DFT results

crystal & symmetry & method & incompressibility [GPa] \\
\hline
LaTiO3 & R-3c & r2SCAN+U & 178 \\